DFT results

r2SCAN on r2SCAN+rVV10 geometries gives one N2 molecule in GeSe2 glass (in the limiting constriction of one cell, whose centre lies 2.51 Å from the nearest atom of the undistorted network, shortest contact 3.03 Å for N···Se) (remark: not checked against measurements; a learned potential made the glass; the top is approximate, as no saddle converged) an energy barrier for permeation from the gas phase to the highest saddle point on the most favourable path through the glass of 0.77 eV and a percolation barrier for diffusion through the glass, measured from the deepest site of 0.80 eV. PBE0-D3(BJ) on r2SCAN+rVV10 geometries predicts that one CO molecule in As2Se3 glass (in the limiting constriction of one cell, whose centre lies 2.17 Å from the nearest atom of the undistorted network, shortest contact 3.07 Å for C···Se) (remark: not checked against measurements; a learned potential made the glass) has an energy barrier for permeation from the gas phase to the highest saddle point on the most favourable path through the glass of 0.31 eV and a percolation barrier for diffusion through the glass, measured from the deepest site of 0.58 eV. rev-vdW-DF2 on r2SCAN+rVV10 geometries gives one triplet O2 molecule in TiSi2O6 glass (remark: not checked against measurements; a learned potential made the glass; the search can miss sites where the gas takes an electron or reacts) a 5-cell median of the bottleneck energy on the easiest permeation path through the glass, relative to the permeant in vacuum of 0.85 eV and an energy barrier for diffusion along the easiest path through the glass (highest point minus lowest-energy site, median of 5 supercells) of 1.09 eV. r2SCAN on r2SCAN+rVV10 geometries predicts that one NH3 molecule in GeO2 glass (at one cell's bottleneck, in a ring of 11 Ge and 11 O atoms, centred 1.67 Å from the nearest atom of the undisturbed glass, closest contact H to O 2.16 Å) (remark: not checked against measurements; a learned potential made the glass; a lower path may be missing) has an energy barrier for permeation from the gas phase to the highest saddle point on the most favourable path through the glass of 0.19 eV and a percolation barrier for diffusion through the glass, measured from the deepest site of 1.32 eV. PBE0-D3(BJ) on r2SCAN+rVV10 geometries predicts that one Ne atom in amorphous SnO2 (at one cell's bottleneck, in a ring of 4 Sn and 4 O atoms, centred 0.65 Å from the nearest atom of the undisturbed glass, closest contact Ne to O 2.18 Å) (remark: not checked against measurements; a learned potential made the glass; bonds of the glass change) has an energy barrier for permeation from the gas phase to the highest saddle point on the most favourable path through the glass of 3.34 eV and a percolation barrier for diffusion through the glass, measured from the deepest site of 2.48 eV. r2SCAN+rVV10 predicts that one H2 molecule in Si4O5N2 glass (at one cell's bottleneck, in a ring of 7 Si, 4 N and 3 O atoms, centred 2.22 Å from the nearest atom of the undisturbed glass, closest contact H to O 2.25 Å) (remark: not checked against measurements; a learned potential made the glass) has an energy barrier for permeation from the gas phase to the highest saddle point on the most favourable path through the glass of 0.24 eV, a percolation barrier for diffusion through the glass, measured from the deepest site of 0.36 eV and a zero-point energy (ZPE) correction to the energy barrier for permeation of 0.12 eV. PBE0-D3(BJ) on r2SCAN+rVV10 geometries gives one Ne atom in La2Si2O7 glass (in the limiting constriction of one cell, whose centre lies 1.87 Å from the nearest atom of the undistorted network, shortest contact 2.37 Å for Ne···O) (remark: not checked against measurements; a learned potential made the glass; bonds of the glass change; the gas only turns or shifts at the saddle; the top is approximate, as no saddle converged) an energy barrier for permeation from the gas phase to the highest saddle point on the most favourable path through the glass of 1.65 eV. PBE0-D3(BJ) on r2SCAN+rVV10 geometries gives one NH3 molecule in borosilicate glass with four B to 15 Si (modelled as Si30B8O72) (remark: not checked against measurements; the glass is a bond-switching model; in some cells a lower path may be missing) a 5-cell median of the bottleneck energy on the easiest permeation path through the glass, relative to the permeant in vacuum of 0.63 eV and an energy barrier for diffusion along the easiest path through the glass (highest point minus lowest-energy site, median of 5 supercells) of 1.69 eV. r2SCAN on r2SCAN+rVV10 geometries predicts that one Ne atom in amorphous ZrSiO4 (at one cell's bottleneck, in a ring of 5 Zr, 4 Si and 9 O atoms, centred 2.06 Å from the nearest atom of the undisturbed glass, closest contact Ne to O 2.34 Å) (remark: not checked against measurements; a learned potential made the glass) has an energy barrier for permeation from the gas phase to the highest saddle point on the most favourable path through the glass of 0.90 eV and a percolation barrier for diffusion through the glass, measured from the deepest site of 0.81 eV. r2SCAN on r2SCAN+rVV10 geometries gives one Xe atom in fluorosilicate glass (SiOF) with 7% F (modelled as Si36F8O68) (at one cell's bottleneck, in a ring of 10 Si and 10 O atoms, centred 1.55 Å from the nearest atom of the undisturbed glass, closest contact Xe to F 2.80 Å) (remark: not checked against measurements; the glass is a bond-switching model) an energy barrier for permeation from the gas phase to the highest saddle point on the most favourable path through the glass of 2.51 eV and a percolation barrier for diffusion through the glass, measured from the deepest site of 2.44 eV. PBE0-D3(BJ) on r2SCAN+rVV10 geometries gives one Ar atom in Hf2Si2O5N2 glass (remark: not checked against measurements; a learned potential made the glass; in some cells what the saddle joins is unconfirmed, or the top is approximate, as no saddle converged) a 5-cell median of the bottleneck energy on the easiest permeation path through the glass, relative to the permeant in vacuum of 3.51 eV. PBE0-D3(BJ) on r2SCAN+rVV10 geometries predicts that one H2 molecule in amorphous Y2Si2O7 (at one cell's bottleneck, in a ring of 3 Y, 1 Si and 4 O atoms, centred 1.6 Å from the nearest atom of the undisturbed glass, closest contact H to O 1.75 Å) (remark: not checked against measurements; a learned potential made the glass; a lower path may be missing) has an energy barrier for permeation from the gas phase to the highest saddle point on the most favourable path through the glass of 1.36 eV and a percolation barrier for diffusion through the glass, measured from the deepest site of 1.58 eV. PBE0-D3(BJ) on r2SCAN+rVV10 geometries predicts that one H2O molecule in GeS2 glass (in the limiting constriction of one cell, whose centre lies 1.6 Å from the nearest atom of the undistorted network, shortest contact 2.27 Å for H···S) (remark: not checked against measurements; a learned potential made the glass; a lower path may be missing) has an energy barrier for permeation from the gas phase to the highest saddle point on the most favourable path through the glass of 0.08 eV and a percolation barrier for diffusion through the glass, measured from the deepest site of 0.89 eV.